titanium monoboride (TiB) (space group No. 62), Br substituting for B (Br_B), 1 in 16 by DFT-r2SCAN => N(E) within ~0.4 eV of EF 0.457 states/eV per atom
Nb14B13S (space group No. 5) by rVV10 => N(E) within ~0.4 eV of EF 0.323 states/eV per atom